Calculated properties

ωB97X-D3(BJ) predicts that gaseous BeBr⁻ (singlet, anion of: beryllium monobromide) has a beryllium–bromine distance of 2.165 angstrom.